First-principles data

Calculations on the band of the Mo-O stretch of O bonded to Mo (one mode per cell) at the reacting site after the step O-MoOCl3* + H2O → O-MoOCl2(OH)* + HCl (earlier: MoOCl4 binds at O-H and loses Cl as HCl) on α-cristobalite SiO2(101) surface with 4.9 single silanol groups per nm² (1.6 nm² cell) with DFT-PBEsol (remark: not checked against measurements; the product may have lower forms) yield an IR band intensity per simulation cell (electric field along the surface normal) of 39 km/mol.